{"formula": "bare Cu(100)", "case": "ordered monolayer of the alkyne C10H18 (R-C≡CH → RCC* + ½ H2, R = octyl), 3.94 molecules per nm², 1 per cell", "xc": "r2SCAN+rVV10 on rev-vdW-DF2 geometries", "remark": "this kind of calculation missed its lab check; such changes were mostly too negative", "change in work function on coating [eV]": -1.59}
{"formula": "bare TiN(100) slab", "case": "reaction Ru(EtCp)(dmpd) → Ru(EtCp)* + dmpd* (Ru(EtCp)(dmpd) = (2,4-dimethylpentadienyl)(ethylcyclopentadienyl)ruthenium), 1.16 nm² of surface per supercell", "xc": "RPBE//r2SCAN+rVV10", "remark": "r2SCAN+rVV10 missed its lab check on barriers; a higher saddle may lie on the way; crowded by its periodic images", "transition-state energy (relative to the separated reactants) [eV]": 2.89}